Relaxed structures from a DFT study of an O vacancy near the interface of SiO2 on Si(001) (model 3)

They can include metastable forms and reference structures, such as a clean host or a free molecule. Learned potentials proposed many of the starting structures, and made any amorphous part.

A periodic cell (H6O68Si133, charge +1, net moment 1 μB), relaxed in r2SCAN:
207
Lattice="10.8886 0 0 0 10.8886 0 0.5359 0.1607 30.0152" pbc="T T T"
O 2.826 8.2 0.134
O 8.336 2.713 0.23
Si 4.415 4.096 0.647
Si 1.674 7.108 0.599
Si 3.947 9.319 0.619
Si 1.308 1.293 0.715
Si 9.155 9.1 0.74
Si 7.272 1.571 0.776
Si 9.453 3.782 0.816
Si 7.463 7.386 0.761
Si 2.832 5.416 1.841
Si 5.589 8.217 1.937
Si 2.851 0.042 1.963
Si 8.339 5.526 1.953
Si 0.105 8.212 1.963
Si 5.692 2.767 2.063
Si 8.319 10.849 2.091
Si 0.061 2.631 2.165
Si 4.237 1.391 3.33
Si 1.497 4.1 3.317
Si 4.229 6.773 3.255
Si 1.465 9.579 3.337
Si 6.995 4.177 3.391
Si 9.722 6.799 3.369
Si 6.85 9.577 3.401
Si 9.643 1.28 3.509
Si 2.856 8.163 4.628
Si 2.861 2.749 4.686
Si 0.167 5.443 4.73
Si 5.564 5.479 4.714
Si 8.284 8.177 4.682
Si 5.54 0.048 4.762
Si 8.299 2.748 4.751
Si 0.152 10.858 4.808
Si 1.505 1.389 6.085
Si 6.917 1.407 6.103
Si 4.21 4.109 6.068
Si 9.682 4.089 6.092
Si 1.518 6.829 6.058
Si 6.93 6.837 6.073
Si 4.175 9.53 6.054
Si 9.631 9.509 6.101
Si 5.559 2.76 7.447
Si 2.858 5.471 7.438
Si 8.294 5.455 7.419
Si 5.555 8.199 7.426
Si 11.014 8.156 7.429
Si 2.837 10.897 7.432
Si 8.283 10.911 7.443
Si 0.136 2.729 7.457
Si 4.191 1.389 8.777
Si 9.644 1.376 8.818
Si 1.496 4.098 8.798
Si 6.935 4.111 8.801
Si 4.209 6.839 8.809
Si 9.655 6.8 8.787
Si 1.464 9.539 8.789
Si 6.9 9.565 8.798
Si 5.531 0.054 10.146
Si 11.009 5.437 10.149
Si 8.271 8.168 10.111
Si 2.857 2.743 10.16
Si 8.276 2.746 10.179
Si 5.581 5.476 10.156
Si 2.825 8.198 10.165
Si 11.005 10.89 10.163
Si 1.496 1.369 11.506
Si 6.859 1.415 11.531
Si 4.226 4.119 11.517
Si 9.656 4.101 11.539
Si 1.477 6.791 11.507
Si 6.937 6.833 11.523
Si 9.608 9.515 11.477
Si 4.168 9.604 11.515
Si 10.935 8.109 12.82
Si 5.549 8.235 12.811
Si 8.201 10.862 12.793
Si 11.033 2.715 12.854
Si 2.878 5.466 12.879
Si 8.294 5.47 12.907
Si 2.824 10.941 12.939
Si 5.542 2.804 12.955
Si 9.57 1.328 14.074
Si 1.395 9.458 14.127
Si 1.537 4.061 14.214
Si 4.228 6.917 14.201
Si 6.87 9.546 14.231
Si 4.176 1.455 14.343
Si 6.944 4.17 14.329
Si 9.635 6.807 14.315
Si 10.845 10.763 15.398
Si 8.358 2.705 15.537
Si 2.77 8.207 15.536
Si 5.583 0.084 15.611
Si 11.073 5.401 15.564
Si 5.7 5.745 15.623
Si 8.24 8.214 15.632
Si 3.011 2.983 15.754
O 1.013 0.899 16.125
Si 10.087 3.676 16.797
Si 3.987 9.743 16.795
Si 7.241 1.185 16.923
Si 4.157 4.642 16.872
Si 1.73 6.572 16.888
Si 9.36 9.773 16.924
Si 6.823 7.15 17.187
Si 0.794 2.023 17.267
O 2.312 2.613 17.256
O 2.948 5.616 17.431
O 8.308 10.932 17.45
H 3.105 10.661 17.569
H 9.664 4.099 18.149
O 6.703 2.018 18.233
O 4.947 4.035 18.171
O 0.94 7.138 18.208
Si 5.315 8.6 18.26
O 9.92 9.003 18.277
O 11.204 1.223 18.597
Si 6.233 3.41 18.898
O 7.473 4.479 18.971
Si 10.529 7.675 18.983
Si 7.827 6.062 19.076
O 9.398 6.49 19.11
O 6.02 9.758 19.221
O 4.461 7.63 19.301
Si 10.901 1.154 20.171
O 5.789 3.13 20.419
O 9.304 1.019 20.495
O 11.02 8.073 20.476
Si 3.673 8.281 20.582
O 7.392 6.369 20.738
Si 5.685 10.283 20.721
O 4.766 0.723 20.771
O 0.607 2.5 20.818
O 0.713 10.702 20.778
O 3.233 2.792 21.104
Si 4.733 2.257 21.264
O 3 7.079 21.4
Si 10.984 9.364 21.449
O 7.067 10.645 21.448
O 4.834 9.085 21.453
O 1.607 4.796 21.599
Si 8.608 0.132 21.67
Si 1.773 3.172 21.697
O 9.424 9.63 21.81
Si 7.374 5.908 22.234
Si 2.411 5.958 22.372
O 7.026 4.442 22.658
O 5.262 2.431 22.8
O 0.909 9.041 22.802
O 8.733 0.969 23.038
O 3.699 5.278 23.097
O 1.568 2.615 23.195
O 7.726 6.917 23.385
O 1.499 6.604 23.538
Si 6.221 3.375 23.678
H 1.998 3.061 23.932
Si 0.75 7.961 23.994
O 10.079 7.597 24.178
Si 8.163 1.156 24.528
O 7.267 2.512 24.521
O 5.407 4.303 24.702
Si 3.998 5.098 24.675
Si 8.661 7.18 24.761
O 7.258 10.753 24.93
O 2.784 4.207 25.278
O 4.141 6.539 25.36
O 1.321 8.537 25.367
O 9.416 1.386 25.511
O 8.724 5.755 25.516
O 8.047 8.352 25.671
O 5.521 8.782 25.734
H 2.824 10.53 25.796
Si 6.947 9.531 25.954
O 0.806 2.702 26.158
Si 4.609 7.638 26.459
Si 2.168 9.396 26.456
Si 10.22 2.207 26.649
Si 2.088 3.573 26.61
O 9.376 3.561 26.97
Si 9.006 5.138 27.008
O 3.302 8.38 27.055
O 3.182 2.615 27.299
O 5.343 4.147 27.427
O 6.983 10.165 27.44
O 1.699 4.79 27.585
O 10.24 5.999 27.634
O 5.466 6.825 27.57
O 1.16 9.95 27.589
O 5.423 1.434 27.724
O 10.415 1.173 27.878
O 7.655 5.338 27.854
Si 4.619 2.807 28.015
Si 6.072 5.426 28.137
Si 6.185 0.22 28.501
Si 0.62 5.523 28.545
Si 11.064 10.748 28.598
O 9.939 9.727 29.169
O 1.391 6.734 29.276
H 7.71 7.319 29.34
O 5.115 10.179 29.282
O 7.239 0.921 29.489
O 4.44 3.099 29.595
O 10.92 4.441 29.578
H 2.348 2.372 29.702
O 5.806 5.332 29.732
O 0.969 0.322 29.918

A periodic cell (H6O68Si133, charge +1, net moment 1 μB), relaxed in r2SCAN:
207
Lattice="10.8886 0 0 0 10.8886 0 0.5359 0.1607 30.0152" pbc="T T T"
O 2.802 8.204 0.125
O 8.306 2.716 0.243
Si 4.388 4.122 0.63
Si 1.638 7.119 0.569
Si 3.929 9.326 0.581
Si 1.277 1.29 0.678
Si 9.133 9.114 0.718
Si 7.235 1.571 0.752
Si 9.417 3.794 0.812
Si 7.449 7.385 0.752
Si 2.802 5.426 1.839
Si 2.827 0.044 1.945
Si 5.57 8.218 1.922
Si 8.311 5.53 1.972
Si 0.083 8.222 1.96
Si 0.044 2.628 2.148
Si 5.666 2.778 2.055
Si 8.294 10.853 2.087
Si 4.215 6.772 3.243
Si 4.224 1.384 3.315
Si 1.483 4.091 3.307
Si 1.46 9.576 3.325
Si 6.978 4.167 3.392
Si 9.716 6.797 3.367
Si 6.838 9.567 3.393
Si 9.631 1.279 3.494
Si 2.853 8.159 4.636
Si 2.853 2.74 4.688
Si 0.163 5.435 4.735
Si 5.552 5.478 4.72
Si 8.279 8.17 4.691
Si 5.532 0.042 4.762
Si 8.293 2.742 4.761
Si 0.145 10.852 4.807
Si 1.506 1.373 6.084
Si 6.921 1.387 6.105
Si 4.213 4.093 6.068
Si 9.687 4.075 6.097
Si 1.525 6.812 6.06
Si 6.933 6.821 6.078
Si 4.181 9.516 6.06
Si 9.637 9.496 6.102
Si 8.303 5.438 7.436
Si 0.138 8.141 7.442
Si 5.564 8.181 7.446
Si 2.844 10.881 7.447
Si 0.145 2.712 7.473
Si 5.568 2.745 7.46
Si 2.868 5.453 7.455
Si 8.292 10.895 7.459
Si 4.21 1.364 8.787
Si 9.663 1.35 8.834
Si 1.518 4.071 8.812
Si 6.954 4.085 8.816
Si 4.231 6.808 8.827
Si 9.677 6.776 8.797
Si 1.483 9.514 8.804
Si 6.922 9.539 8.814
Si 8.298 8.14 10.135
Si 2.884 2.716 10.185
Si 8.3 2.72 10.206
Si 5.606 5.442 10.192
Si 11.037 5.414 10.171
Si 2.852 8.173 10.189
Si 5.555 10.919 10.17
Si 11.027 10.864 10.192
Si 1.535 1.334 11.528
Si 1.518 6.756 11.528
Si 6.976 6.797 11.547
Si 9.639 9.477 11.507
Si 4.206 9.569 11.538
Si 6.889 1.382 11.556
Si 4.261 4.069 11.554
Si 9.692 4.071 11.558
Si 5.593 8.2 12.843
Si 8.225 10.822 12.826
Si 11.079 2.687 12.88
Si 2.923 5.434 12.913
Si 8.338 5.435 12.94
Si 10.982 8.071 12.852
Si 5.579 2.75 13.012
Si 2.867 10.906 12.973
Si 9.619 1.284 14.078
Si 1.589 4.028 14.246
Si 4.298 6.864 14.235
Si 1.459 9.41 14.156
Si 9.69 6.767 14.346
Si 6.907 9.501 14.278
Si 4.225 1.379 14.411
Si 6.99 4.135 14.364
Si 10.908 10.73 15.411
Si 8.407 2.647 15.544
Si 11.123 5.355 15.611
Si 2.837 8.149 15.563
Si 5.788 5.731 15.683
Si 8.298 8.174 15.658
Si 5.598 10.863 15.716
Si 3.08 2.956 15.789
O 1.082 0.891 16.09
Si 10.124 3.622 16.815
Si 7.295 1.124 16.938
Si 4.249 4.605 16.921
Si 1.804 6.527 16.92
Si 9.435 9.733 16.94
Si 4.033 9.582 16.955
Si 0.848 1.984 17.266
O 2.361 2.589 17.271
Si 6.956 7.101 17.263
O 3.035 5.584 17.457
O 8.376 10.885 17.456
H 3.118 10.521 17.662
O 6.786 1.992 18.215
O 5.034 3.994 18.208
H 9.694 4.022 18.168
O 1.062 7.151 18.223
O 10.007 8.961 18.267
Si 5.438 8.487 18.445
O 0.366 1.155 18.566
Si 6.332 3.366 18.936
O 7.558 4.437 18.997
Si 10.632 7.648 19.003
O 9.553 6.427 19.058
Si 7.969 6.015 19.176
O 6.038 9.784 19.277
O 4.921 7.434 19.6
Si 10.976 1.223 20.157
O 5.872 2.976 20.416
O 9.387 1.174 20.505
O 11.127 8.117 20.469
O 0.701 2.619 20.655
O 7.592 6.392 20.724
Si 5.739 10.332 20.783
O 0.755 10.775 20.808
O 4.664 0.65 20.851
O 3.282 2.861 20.98
Si 4.853 7.516 21.245
Si 4.724 2.22 21.26
O 1.735 4.955 21.384
Si 10.981 9.421 21.418
O 7.1 10.945 21.364
Si 1.84 3.327 21.548
Si 8.662 0.239 21.623
O 3.291 7.2 21.585
O 5.189 9.07 21.647
O 9.388 9.681 21.604
Si 6.721 6.25 22.113
Si 2.462 6.039 22.34
O 6.66 4.678 22.569
O 5.169 2.452 22.802
O 0.785 9.125 22.841
O 8.851 0.899 23.077
O 1.556 2.827 23.055
O 3.597 5.199 23.145
O 1.431 6.657 23.413
O 7.452 7.02 23.368
Si 6.139 3.502 23.569
H 1.995 3.24 23.806
Si 0.603 7.945 23.932
O 9.94 7.544 24.035
O 7.306 2.637 24.28
Si 8.104 1.24 24.458
Si 8.479 7.221 24.613
Si 3.952 5.071 24.709
O 5.318 4.224 24.769
O 7.126 10.885 24.885
O 2.706 4.234 25.325
O 4.116 6.543 25.34
O 1.133 8.438 25.37
O 8.591 5.853 25.501
O 9.275 1.451 25.553
O 8.004 8.463 25.564
H 2.639 10.471 25.615
O 5.456 8.835 25.717
Si 6.888 9.606 25.866
O 0.724 2.709 26.169
Si 4.544 7.68 26.415
Si 2.028 9.363 26.356
Si 2.003 3.58 26.622
Si 10.119 2.264 26.65
O 9.317 3.646 26.969
Si 8.914 5.224 26.959
O 3.207 8.407 26.978
O 3.097 2.634 27.343
O 5.244 4.2 27.448
O 6.939 10.217 27.381
O 1.078 9.985 27.52
O 1.607 4.796 27.601
O 10.152 6.06 27.637
O 5.372 6.885 27.578
O 5.371 1.478 27.731
O 7.575 5.387 27.849
O 10.329 1.223 27.891
Si 4.55 2.841 28.013
Si 5.993 5.486 28.119
Si 6.15 0.245 28.453
Si 0.532 5.563 28.522
Si 11.008 10.784 28.546
O 9.905 9.752 29.162
O 1.332 6.762 29.267
H 7.704 7.301 29.336
O 5.096 10.191 29.259
O 7.201 0.924 29.475
O 4.405 3.113 29.61
O 10.854 4.498 29.592
H 2.329 2.394 29.7
O 5.749 5.38 29.73
O 0.949 0.331 29.868

A periodic cell (H6O68Si133), relaxed in r2SCAN:
207
Lattice="10.8886 0 0 0 10.8886 0 0.5359 0.1607 30.0152" pbc="T T T"
O 2.867 8.16 0.176
O 8.349 2.67 0.259
Si 4.443 3.999 0.644
Si 1.735 7.053 0.64
Si 3.999 9.271 0.638
Si 1.323 1.215 0.7
Si 7.306 1.499 0.781
Si 7.475 7.332 0.78
Si 9.196 9.015 0.752
Si 9.457 3.721 0.895
Si 2.867 5.344 1.852
Si 8.327 5.476 1.986
Si 0.131 8.144 1.987
Si 5.609 8.165 1.968
Si 2.876 10.891 1.965
Si 5.704 2.686 2.071
Si 8.35 10.784 2.092
Si 0.068 2.534 2.189
Si 4.231 1.355 3.347
Si 1.489 4.051 3.311
Si 4.226 6.729 3.271
Si 1.466 9.552 3.338
Si 6.968 4.134 3.401
Si 9.712 6.762 3.388
Si 6.855 9.549 3.41
Si 9.63 1.225 3.538
Si 2.842 8.133 4.629
Si 2.849 2.723 4.693
Si 0.155 5.403 4.73
Si 5.546 5.445 4.73
Si 8.276 8.153 4.692
Si 8.28 2.718 4.755
Si 0.145 10.818 4.824
Si 5.532 10.907 4.767
Si 1.475 1.38 6.085
Si 6.884 1.397 6.108
Si 4.173 4.097 6.08
Si 9.65 4.075 6.09
Si 1.484 6.814 6.055
Si 6.9 6.827 6.072
Si 4.146 9.517 6.05
Si 9.603 9.494 6.114
Si 2.816 5.469 7.441
Si 8.258 5.452 7.411
Si 10.976 8.143 7.433
Si 5.52 8.195 7.419
Si 2.803 10.892 7.424
Si 8.246 10.909 7.445
Si 10.989 2.725 7.453
Si 5.52 2.755 7.451
Si 4.131 1.4 8.772
Si 9.592 1.394 8.812
Si 1.435 4.113 8.796
Si 6.882 4.131 8.791
Si 9.592 6.811 8.786
Si 4.157 6.859 8.799
Si 1.415 9.551 8.777
Si 6.841 9.581 8.791
Si 5.465 0.073 10.139
Si 5.523 5.505 10.14
Si 10.94 5.457 10.144
Si 8.201 8.19 10.104
Si 10.951 10.91 10.145
Si 2.795 2.763 10.152
Si 8.22 2.776 10.165
Si 2.772 8.224 10.154
Si 1.418 1.402 11.494
Si 6.777 1.468 11.498
Si 9.573 4.142 11.54
Si 4.146 4.17 11.492
Si 1.398 6.835 11.48
Si 6.847 6.877 11.52
Si 4.089 9.642 11.516
Si 9.531 9.558 11.451
Si 8.113 10.921 12.745
Si 10.95 2.75 12.84
Si 2.782 5.514 12.849
Si 10.859 8.162 12.786
Si 5.449 8.272 12.824
Si 2.741 0.102 12.937
Si 5.466 2.87 12.92
Si 8.202 5.526 12.901
Si 9.453 1.391 14.044
Si 1.282 9.521 14.116
Si 1.448 4.113 14.187
Si 4.082 6.964 14.199
Si 6.789 9.626 14.188
Si 4.09 1.551 14.308
Si 6.826 4.247 14.32
Si 9.555 6.88 14.278
Si 10.736 10.853 15.374
Si 8.257 2.789 15.506
Si 10.97 5.45 15.515
Si 2.612 8.257 15.545
Si 5.5 0.185 15.552
Si 5.552 5.813 15.615
Si 8.182 8.323 15.569
Si 2.931 3.08 15.744
O 0.887 1.053 16.029
Si 3.82 9.896 16.667
Si 9.961 3.773 16.793
Si 7.124 1.305 16.906
Si 4.021 4.741 16.937
Si 1.534 6.628 16.922
Si 9.255 9.889 16.917
Si 6.705 7.286 17.03
Si 0.689 2.119 17.234
O 2.211 2.697 17.226
O 8.21 0.175 17.415
H 2.952 10.834 17.429
O 2.781 5.702 17.461
H 9.486 4.266 18.106
Si 5.222 8.823 18.06
O 6.582 2.182 18.178
O 0.585 7.086 18.175
O 4.758 4.129 18.263
O 9.788 9.131 18.272
O 11.159 1.253 18.536
Si 6.093 3.523 18.951
O 7.26 4.664 18.988
Si 10.278 7.772 19.024
O 5.982 9.969 18.989
Si 7.441 6.293 19.052
O 4.406 7.874 19.127
O 9.001 6.773 19.27
Si 11.012 1.301 20.141
O 6.457 6.773 20.308
O 10.948 8.211 20.433
O 5.717 3.102 20.455
O 9.451 1.327 20.583
O 0.838 2.662 20.601
Si 5.051 7.582 20.584
Si 5.818 10.37 20.56
O 4.721 0.64 20.814
O 0.759 10.817 20.751
O 7.184 10.99 21.104
O 1.974 4.96 21.325
O 5.407 8.99 21.32
Si 4.796 2.158 21.392
O 3.293 2.686 21.445
O 3.894 6.854 21.409
Si 10.959 9.499 21.414
Si 8.658 0.378 21.629
Si 1.846 3.358 21.644
O 9.416 9.847 21.754
Si 2.832 5.983 22.24
Si 8.135 5.4 22.491
O 0.832 9.159 22.786
O 5.472 2.2 22.864
O 8.632 1.092 23.068
O 1.215 3.079 23.104
O 7.132 4.276 23.14
O 3.765 5.058 23.177
O 1.87 6.842 23.208
O 7.994 6.698 23.541
Si 6.253 3.16 23.907
H 1.647 3.43 23.89
Si 0.96 7.99 23.893
O 10.406 7.413 24.328
Si 8.201 1.037 24.616
Si 4.004 4.926 24.753
Si 8.921 7.023 24.831
O 7.168 2.248 24.876
O 5.215 3.89 24.901
O 7.487 10.503 24.933
O 1.652 8.59 25.211
O 2.644 4.267 25.353
O 4.292 6.368 25.399
O 9.514 1.287 25.525
O 8.974 5.596 25.617
O 5.742 8.575 25.75
O 8.32 8.187 25.806
Si 7.166 9.324 25.994
H 3.047 10.543 26.003
O 0.883 2.565 26.23
Si 4.768 7.487 26.466
Si 2.363 9.329 26.46
Si 10.294 2.071 26.697
Si 2.139 3.474 26.669
O 3.472 8.273 27.044
O 9.482 3.416 27.115
Si 9.148 5.007 27.104
O 3.328 2.542 27.221
O 5.537 4.019 27.496
O 7.093 10.04 27.46
O 5.58 6.698 27.631
O 1.254 9.763 27.573
O 5.499 1.312 27.744
O 10.366 5.879 27.745
O 1.792 4.58 27.783
O 10.494 0.998 27.893
Si 4.729 2.707 28.005
O 7.8 5.253 27.952
Si 6.212 5.318 28.198
Si 6.279 10.99 28.495
Si 11.169 10.579 28.583
Si 0.726 5.413 28.657
O 10.032 9.584 29.182
O 1.497 6.666 29.31
O 5.204 10.081 29.302
H 7.703 7.285 29.362
O 7.315 0.827 29.494
O 4.463 3.015 29.581
H 2.328 2.323 29.694
O 11.001 4.41 29.747
O 5.891 5.231 29.789
O 1.081 0.179 29.898

A periodic cell (H6O68Si133), relaxed in r2SCAN:
207
Lattice="10.8886 0 0 0 10.8886 0 0.5359 0.1607 30.0152" pbc="T T T"
O 2.799 8.207 0.121
O 8.297 2.723 0.237
Si 4.385 4.128 0.647
Si 1.637 7.123 0.583
Si 3.923 9.329 0.592
Si 1.278 1.302 0.697
Si 9.135 9.121 0.735
Si 7.23 1.578 0.765
Si 9.408 3.798 0.82
Si 7.449 7.396 0.764
Si 2.796 5.43 1.839
Si 2.825 0.047 1.948
Si 5.565 8.225 1.925
Si 8.311 5.535 1.972
Si 0.084 8.225 1.963
Si 5.665 2.785 2.059
Si 8.288 10.861 2.088
Si 10.918 2.633 2.154
Si 4.221 1.39 3.323
Si 1.478 4.094 3.312
Si 4.213 6.775 3.251
Si 1.457 9.58 3.337
Si 6.977 4.173 3.402
Si 9.713 6.801 3.373
Si 6.834 9.573 3.399
Si 9.625 1.28 3.507
Si 2.85 8.162 4.631
Si 2.849 2.744 4.685
Si 0.159 5.439 4.734
Si 5.549 5.479 4.718
Si 8.275 8.174 4.685
Si 5.529 0.046 4.761
Si 8.29 2.745 4.758
Si 0.142 10.858 4.806
Si 1.503 1.379 6.089
Si 6.916 1.394 6.109
Si 4.207 4.096 6.072
Si 9.682 4.078 6.1
Si 1.522 6.817 6.063
Si 6.929 6.826 6.079
Si 4.176 9.519 6.063
Si 9.632 9.5 6.104
Si 8.298 5.443 7.429
Si 2.863 5.457 7.448
Si 11.02 8.145 7.434
Si 5.562 8.185 7.439
Si 2.84 10.885 7.44
Si 0.142 2.716 7.467
Si 5.563 2.748 7.454
Si 8.288 10.898 7.451
Si 4.205 1.368 8.786
Si 9.658 1.355 8.832
Si 1.512 4.077 8.81
Si 6.949 4.09 8.813
Si 4.227 6.813 8.825
Si 9.672 6.78 8.795
Si 1.477 9.519 8.801
Si 6.918 9.545 8.811
Si 8.294 8.145 10.124
Si 2.878 2.72 10.173
Si 8.295 2.725 10.194
Si 5.601 5.446 10.18
Si 11.031 5.418 10.161
Si 2.847 8.178 10.176
Si 5.551 10.923 10.16
Si 11.022 10.868 10.181
Si 1.529 1.339 11.522
Si 4.255 4.074 11.547
Si 1.512 6.763 11.52
Si 6.97 6.803 11.539
Si 9.633 9.482 11.5
Si 4.2 9.574 11.532
Si 6.886 1.386 11.55
Si 9.687 4.075 11.552
Si 10.976 8.077 12.839
Si 5.588 8.205 12.828
Si 8.221 10.828 12.815
Si 11.073 2.692 12.866
Si 2.918 5.44 12.899
Si 8.332 5.44 12.926
Si 5.573 2.755 12.998
Si 2.862 10.91 12.96
Si 9.616 1.29 14.07
Si 1.451 9.416 14.147
Si 1.584 4.034 14.235
Si 4.292 6.871 14.224
Si 9.683 6.773 14.334
Si 6.9 9.506 14.267
Si 4.218 1.385 14.402
Si 6.983 4.14 14.352
Si 10.902 10.735 15.4
Si 8.398 2.654 15.53
Si 2.831 8.155 15.55
Si 11.116 5.363 15.596
Si 8.29 8.178 15.645
Si 5.78 5.735 15.669
Si 5.592 10.868 15.704
Si 3.072 2.961 15.774
O 1.077 0.884 16.098
Si 10.117 3.628 16.8
Si 7.289 1.13 16.924
Si 4.24 4.611 16.903
Si 1.798 6.532 16.904
Si 4.028 9.586 16.945
Si 9.425 9.738 16.923
Si 0.842 1.994 17.255
O 2.354 2.597 17.262
Si 6.947 7.107 17.251
O 3.029 5.59 17.449
O 8.37 10.892 17.449
H 3.116 10.524 17.66
O 6.78 1.996 18.208
O 5.026 4 18.196
H 9.69 4.027 18.154
O 1.056 7.154 18.212
O 9.999 8.969 18.257
Si 5.431 8.491 18.432
O 0.362 1.179 18.569
Si 6.323 3.371 18.921
O 7.549 4.442 18.995
Si 10.625 7.654 18.986
O 9.546 6.434 19.052
Si 7.959 6.023 19.163
O 6.034 9.784 19.274
O 4.914 7.441 19.596
Si 10.966 1.232 20.155
O 5.86 2.983 20.403
O 9.377 1.181 20.504
O 11.12 8.122 20.456
O 0.687 2.623 20.676
O 7.589 6.396 20.718
O 4.657 0.654 20.844
Si 5.732 10.335 20.775
O 0.743 10.781 20.803
O 3.272 2.861 20.982
Si 4.849 7.521 21.239
Si 4.719 2.225 21.251
O 1.729 4.957 21.394
Si 10.97 9.424 21.405
O 7.09 10.952 21.363
Si 8.653 0.241 21.618
Si 1.834 3.329 21.559
O 3.289 7.201 21.585
O 5.181 9.076 21.644
O 9.377 9.682 21.592
Si 6.72 6.256 22.106
Si 2.46 6.044 22.344
O 6.656 4.683 22.564
O 5.167 2.455 22.793
O 0.773 9.129 22.83
O 8.847 0.893 23.075
O 1.561 2.831 23.068
O 3.593 5.204 23.151
O 1.428 6.668 23.413
O 7.451 7.023 23.364
Si 6.137 3.505 23.563
H 1.993 3.254 23.817
Si 0.596 7.956 23.928
O 9.935 7.551 24.034
O 7.305 2.639 24.268
Si 8.103 1.242 24.457
Si 8.473 7.226 24.614
Si 3.951 5.074 24.714
O 5.315 4.223 24.764
O 7.124 10.891 24.889
O 2.704 4.24 25.331
O 4.121 6.548 25.339
O 1.129 8.456 25.361
O 9.279 1.461 25.543
O 8.588 5.859 25.502
O 7.998 8.47 25.561
H 2.643 10.477 25.619
O 5.452 8.841 25.721
Si 6.883 9.613 25.875
O 0.722 2.718 26.175
Si 4.541 7.683 26.42
Si 2.023 9.372 26.359
Si 2.001 3.588 26.634
Si 10.116 2.269 26.653
O 9.308 3.65 26.961
Si 8.911 5.23 26.963
O 3.199 8.406 26.972
O 3.097 2.64 27.347
O 5.242 4.205 27.447
O 6.934 10.225 27.385
O 1.069 9.994 27.514
O 1.605 4.807 27.604
O 10.152 6.061 27.634
O 5.368 6.888 27.579
O 5.367 1.481 27.73
O 7.57 5.395 27.846
O 10.32 1.223 27.885
Si 4.55 2.846 28.022
Si 5.989 5.488 28.128
Si 6.144 0.251 28.466
Si 0.529 5.568 28.535
Si 11.007 10.791 28.554
O 9.91 9.76 29.172
O 1.326 6.766 29.275
H 7.708 7.314 29.345
O 5.089 10.193 29.26
O 7.195 0.933 29.479
O 4.411 3.119 29.614
O 10.844 4.494 29.588
H 2.334 2.416 29.73
O 5.745 5.384 29.734
O 0.964 0.351 29.854
